Calculated properties

Crystal & Space group & Functional & Cell volume per atom [Å^3/atom] \\
\hline
HfTa2MoC4 & R3m & GGA-PBEsol & 11.0 \\